First-principles data

When Fd-3m Si(110) on F-43m GaN(110) is calculated with r²SCAN+rVV10 with HSE06 band edges, the valence band offset (Si relative to GaN) is 1.83 eV and the conduction band offset (Si relative to GaN) is -0.06 eV. As measured, the interface of GaN with Si has a valence band offset of 1.8 eV (in size) and a conduction band offset of 0.5 eV (in size).
When the CaHCl(001) [P4/nmm]/ErNiSb(100) [F-43m] interface is calculated with r²SCAN+rVV10 with HSE06 band edges (remark: 4f levels left out), the valence band offset (CaHCl relative to ErNiSb) is -3.90 eV and the conduction band offset (CaHCl relative to ErNiSb) is 0.63 eV.